Computed values

formula; symmetry; case; method; result
Nb2WCo4Ag; Pmmm; +1.5% uniaxial strain along [100]; DFT (r2SCAN); "density of states within about 0.2 eV of the Fermi level 0.841 states/eV per atom; energy relative to the unstrained cell 1.395 meV/atom; uniaxial stress, positive in tension 2.420 GPa"
orthorhombic LuGe3; Cmcm, #63; -; AM05; density of states within about 0.2 eV of the Fermi level 0.309 states/eV per atom